With HSE, we obtain for C on O's site with added H near the interface of amorphous HfO2 on amorphous In3GaZn2O8 (2.5 Å into the amorphous In3GaZn2O8 from interface 1) (remark: one site in one model; includes a wider rearrangement of the stack; its depth differs with its charge; the passivant doesn't stay bonded at the defect; not checked against measurements) a binding energy (positive if bound) relative to interstitial H 6.3 Å into the amorphous In3GaZn2O8 (Fermi level at the VBM of amorphous In3GaZn2O8) of -1.19 eV, a binding energy (positive if bound) relative to interstitial H 6.3 Å into the amorphous In3GaZn2O8 (Fermi level at mid-gap of amorphous In3GaZn2O8) of -1.19 eV and a binding energy (positive if bound) relative to interstitial H 6.3 Å into the amorphous In3GaZn2O8 (Fermi level at the CBM of amorphous In3GaZn2O8) of -0.94 eV.